Compound, Symmetry, Case, Method, Remark, Result
Y3RhPd2Sn3, No. 157, -, r2SCAN+SOC, -, density of states within about 0.4 eV of the Fermi level 0.382 states/eV per atom
LaYBC2, No. 107, "neutral La vacancy (V_La), supercell size: 25 atoms", SCAN+rVV10, -, density of states within about 0.4 eV of the Fermi level 0.228 states/eV per atom
SrLaCuS3, No. 63, -, DFT (LDA), doubtful: it includes the strain energy of another functional's geometry, energy of formation -1.81 eV per atom
Zr2Ir2SiGe, No. 31, -, SevenNet-0 (machine-learned potential), -, transverse speed of sound in a polycrystal 1.892 km/s; elastic Debye temperature 249.0 K
Ti3Ru2Pt, No. 123, -, DFT-r2SCAN, -, lattice constant a 3.126 Å; lattice constant c 9.098 Å; density 10.10 g/cm³; mean distance to the nearest neighbour 2.664 Å; shortest distance between two atoms 2.647 Å
MoPt2Cu, No. 123, "(110)-oriented surface, 7.8 Å thick", DFT (LDA), -, density of states within about 0.2 eV of the Fermi level 0.940 states/eV per atom
Ni3PtO8, No. 164, -, RPA@r2SCAN, -, energy of formation -0.64 eV per atom
Al7P2As5, No. 119, "neutral P self-interstitial (P_i), supercell size: 70 atoms", DFT-PBEsol, -, net spin moment of the cell 1 μB; largest spin moment on one atom 0.156 μB
RuPt2Al4, No. 166, "(11-20)-oriented surface, 10.5 Å thick", DFT-r2SCAN, -, surface energy 1.85 J/m²
Y2InAlN4, No. 6, "neutral Al vacancy (V_Al), supercell size: 32 atoms", r2SCAN+D3(BJ)-ATM, -, net spin moment of the cell 3 μB; largest spin moment on one atom 0.618 μB
SrPdP, No. 109, "O replacing P (O_P), substituted fraction x = 1/10", SevenNet-0 (machine-learned potential), -, substitution energy 0.10 eV
CdHg2Zn2S5, No. 160, "(11-20)-oriented surface, 8.0 Å thick", DFT-r2SCAN, -, calculated band gap 1.72 eV
Cu4In3Sn, No. 25, "Hg replacing In (Hg_In) (site 2 of 3), substituted fraction x = 1/12", DFT-r2SCAN, -, substitution energy 0.49 eV
MoNi5, No. 216, -, DFT-PBEsol, -, density of states within about 0.4 eV of the Fermi level 0.993 states/eV per atom
Ti2PtAl3, No. 194, "(10-10)-oriented surface, 13.4 Å thick", DFT-HSE06, doubtful, work function 3.96 eV
CoPt, P4/nmm, "(101) surface, 10.0 Å film", DFT-HSE06, doubtful: it includes the strain energy of another functional's geometry, surface energy 1.39 J/m²
Ca3SiO, No. 74, "Ti replacing Ca (Ti_Ca) (11-fold site), Ti doping level: 8.33%", DFT-HSE06, "doubtful: the moment doesn't fit the electron count, so bands are partly filled on this k-mesh", calculated gap between filled and empty levels 0.000 eV; net spin moment of the cell 1 μB; largest spin moment on one atom 1.053 μB
Pd2NiGe4, No. 166, "(11-20)-oriented surface, 3.9 Å thick", DFT-PBEsol, -, calculated band gap 0.00 eV
Rh8In, I4/mmm, "(110) surface, 11.5 Å film", DFT-PBEsol, -, density of states within about 0.2 eV of the Fermi level 1.631 states/eV per atom
La2PtSi2, C2/m, "neutral Pt vacancy, 30-atom cell, from the pure elements", BEEF-vdW, doubtful: it includes the strain energy of another functional's geometry, defect formation energy 2.76 eV
Re2SSeTe2, P-1, "sheet, 1 layer", rVV10, -, hole mass (harmonic mean over directions) 1.329 m_e
In3GaTe2S2, No. 6, -, r2SCAN+D3(BJ), -, bulk modulus 27 GPa
MgPbBr4, No. 10, "2D sheet, N = 2 layers", r2SCAN+rVV10, -, cleavage energy 0.19 J/m²
Mg3RhPt2, No. 164, "(10-10)-oriented surface, 11.4 Å thick", optB88-vdW, -, work function 4.31 eV